Calculated properties

r2SCAN+rVV10 on r2SCAN geometries predicts that an additional cadmium atom in the amorphous SiO2 matrix (charge state q = 0, lowest-energy site per supercell, averaged over supercells) (remark: not checked against measurements; a learned potential made the glass) has an incorporation energy with respect to bulk Cd of 0.93 eV and a solution energy relative to a free Cd atom of -0.40 eV.